* Al<sub>2</sub>O<sub>5</sub>Si (Pnnm): r2SCAN vibrational frequency with the highest IR intensity 578 cm⁻¹, intensity of the strongest IR band 957 km/mol, sum of infrared (IR) band intensities 6184 km/mol, largest ω<sub>LO</sub> among the polar modes 1088 cm⁻¹